Calculated properties

Crystal, Space group, Case, Method, Metastable (2+/3+) CTL above the VBM [eV], Metastable (+/2+) CTL above the VBM [eV]
4H-SiC, "P63mc, hexagonal", H interstitial defect complexed with a missing C atom, DFT-r2SCAN, 0.40, 0.40